compound & space group & functional & result \\
\hline
KRb3Sb2O5 & #8 & DFT-r2SCAN & average Bader volume per Rb atom 27.3 Å^3; average Bader volume per K atom 21.2 Å^3; average Bader volume per Sb atom 29.4 Å^3; average Bader volume per O atom 18.9 Å^3 \\
Cr5V5P6 & #38 & DFT-r2SCAN & average Bader volume per V atom 10.3 Å^3; average Bader volume per Cr atom 9.4 Å^3; average Bader volume per P atom 15.6 Å^3 \\
Al9TaSc2 & #123 & DFT-r2SCAN & average Bader volume per Sc atom 11.5 Å^3; average Bader volume per Ta atom 23.9 Å^3; average Bader volume per Al atom 16.9 Å^3 \\
C13H21Cl2FN2Pd & #2 & r2SCAN+rVV10 & average Bader volume per N atom 8.1 Å^3; average Bader volume per H atom 6.3 Å^3; average Bader volume per Pd atom 20.2 Å^3; average Bader volume per C atom 9.6 Å^3; average Bader volume per Cl atom 29.5 Å^3; average Bader volume per F atom 16.8 Å^3 \\
CaMgAg & Cmcm & DFT-r2SCAN & average Bader volume per Ca atom 16.4 Å^3; average Bader volume per Mg atom 13.6 Å^3; average Bader volume per Ag atom 44.8 Å^3 \\
InCdNaCl4 & #11 & r2SCAN+rVV10 & average Bader volume per Na atom 9.8 Å^3; average Bader volume per Cd atom 18.6 Å^3; average Bader volume per In atom 30.6 Å^3; average Bader volume per Cl atom 33.4 Å^3 \\
Sc4NCl6 & #55 & DFT-r2SCAN & average Bader volume per Sc atom 10.4 Å^3; average Bader volume per N atom 16.2 Å^3; average Bader volume per Cl atom 27.8 Å^3 \\
Y8GeP3Se4 & #166 & DFT-r2SCAN & average Bader volume per Y atom 15.6 Å^3; average Bader volume per Ge atom 33.2 Å^3; average Bader volume per P atom 31.1 Å^3; average Bader volume per Se atom 32.4 Å^3 \\
Sc3NpB4O12 & #146 & r2SCAN+U & average Bader volume per Sc atom 8.4 Å^3; average Bader volume per Np atom 18.9 Å^3; average Bader volume per B atom 1.5 Å^3; average Bader volume per O atom 14.2 Å^3 \\
Ir3La4 & #166 & DFT-r2SCAN & average Bader volume per La atom 22.4 Å^3; average Bader volume per Ir atom 30.6 Å^3 \\
FeHfMgSc & #99 & DFT-r2SCAN & average Bader volume per Sc atom 14.0 Å^3; average Bader volume per Mg atom 13.9 Å^3; average Bader volume per Hf atom 24.6 Å^3; average Bader volume per Fe atom 25.5 Å^3 \\
ScLiNaCl5 & #15 & r2SCAN+rVV10 & average Bader volume per Na atom 10.8 Å^3; average Bader volume per Li atom 3.5 Å^3; average Bader volume per Sc atom 9.6 Å^3; average Bader volume per Cl atom 33.3 Å^3 \\